Simulation summary

Task: estimate the PET-MAD-S 1.6 (machine-learned potential) result for intermetallic CuIn₄ in I4/mmm, #139 (ε_[001] = +2%, uniaxial) (remark: doubtful: it relaxed to a cell whose proportions differ from the given one's by over 8%).
Answer: cell volume per atom 22.4 A^3/atom